First-principles data

## TaHfCN [P1], neutral Ta monovacancy (site 2 of 3), supercell size: 24 atoms, reference: pure elements
MACE-MPA-0 (machine-learned potential) results
ΔE$_{f}$: 4.2 eV

## HfZrTi2Si8 [Amm2], neutral Si vacancy (site 4 of 6), 36-atom cell, from the pure elements
PBEsol results
ΔE$_{f}$: 1.7 eV

## ScAlN2 [R3m], neutral Sc vacancy, 28-atom cell, from the pure elements
SCAN results
remark: doubtful: it includes the strain energy of another functional's geometry
ΔE$_{f}$: 9.2 eV

## TaNbN2 [Pmm2], neutral Nb-on-Ta antisite, 32-atom cell, from the pure elements
PBE results
ΔE$_{f}$: 0.0 eV

## β-cadmium indium selenide [I-4], neutral In-on-Cd antisite defect, supercell size: 35 atoms, reference: pure elements
vdW-DF-C09 results
ΔE$_{f}$: 0.7 eV

## BeZn3S4 [R3m], neutral Zn vacancy (site 2 of 3), 32-atom cell, from the pure elements
PBE results
remark: doubtful: it includes the strain energy of another functional's geometry
ΔE$_{f}$: 3.7 eV

## NbTaLi$_{2}$S$_{6}$ [R3], neutral Li monovacancy (site 1 of 2), supercell size: 30 atoms, reference: pure elements
MACE-MPA-0 (machine-learned potential) results
ΔE$_{f}$: 2.5 eV

## ScYSi2O7 [C2], neutral Li interstitial, 33-atom cell, from the pure elements
r2SCAN+D3(BJ) results
remark: doubtful: it includes the strain energy of another functional's geometry
ΔE$_{f}$: 1.4 eV

## zinc silicon nitride (ZnSiN$_{2}$) [R-3m], neutral Si-on-Zn antisite defect, supercell size: 28 atoms, reference: pure elements
PBEsol results
ΔE$_{f}$: 2.2 eV

## Al$_{2}$NiRu [P4/mmm], neutral Al monovacancy, supercell size: 32 atoms, reference: pure elements
PBEsol results
ΔE$_{f}$: 3.9 eV

## SnSiO$_{4}$ [Cmmm], neutral Sn-on-Si antisite defect, 24-atom supercell at +1% (001) epitaxial strain ({001} in tetragonal indexing), pure-element chemical potentials
PBEsol results
remark: doubtful
ΔE$_{f}$: 2.9 eV

## InSc$_{2}$Y$_{3}$N$_{6}$ [Pmm2], neutral N interstitial, supercell size: 24 atoms, reference: pure elements
PBEsol results
ΔE$_{f}$: 1.9 eV